HfTiVN₃ (hafnium titanium vanadium nitride) [P3m1, trigonal], (112̄0) facet, 6.1-Å-thick slab by PBE (remark: doubtful) → mean distance to the nearest neighbour 2.003 Å, distance between the film's outermost nuclei 4.698 Å, shortest distance between two atoms 1.915 Å
In₄AlP₅ (indium aluminum phosphide) [Cm, monoclinic], neutral In monovacancy (site 4 of 4), 30-site supercell, all Δμ = 0 relative to the elemental phases by PBE (remark: doubtful: it includes the strain energy of another functional's geometry) → formation energy 3.92 eV
intermetallic FePd(112̄0) surface [R3̄m, rhombohedral], 5.3-Å-thick slab by PBEsol → work function 4.52 eV
PdNb₂S₆ (palladium niobium sulfide), 2D form by PBE → work function 5.59 eV